When Ru(10-11) slab with adsorbed atomic B is calculated with rev-vdW-DF2, the d_min(B–Ru), adsorbate B to surface Ru is 2.08 Å.